Within r²SCAN on r²SCAN+rVV10 geometries, a free-standing (111) film of 5 cation layers cut from rhombohedral (R3) HfO2 (indexed on a 5.1 × 5.1 × 5.1 Å cell, with 2 × (O replaced by NH) on each face per 44 Å² cell, faces named by its polarization as cut) (remark: not checked against measurements; the film left that phase as it relaxed, and what it became depends on the search; sensitive to the arrangement of H) is found to have a vacuum level offset ΔE_vac (positive polar face minus negative polar face) of 0.00 eV.